DFT results

r²SCAN+D3(BJ) run on Y5PdCu4 in P4/mmm, tetragonal, (110) face, 9.7-Å-thick slab finished: surface energy γ = 1.41 J/m²
GGA-PBEsol run on Y4ScS4 in I4/m, (110) surface, 11.9 Å film finished: surface energy γ = 1.14 J/m²
LDA (VWN) run on ZrTiPt2Si2 in Pmc21, orthorhombic, (010) face, 22.3-Å-thick slab (remark: doubtful: it includes the strain energy of another functional's geometry) finished: surface energy γ = 2.64 J/m²
GGA-PBEsol run on YAgAl in P-6m2, hexagonal, (11-20) face, 6.9-Å-thick slab (remark: doubtful: the cells may differ in a second way, such as a distortion that only some of them made, so their differences needn't come from the stated change) finished: surface energy γ = 1.39 J/m²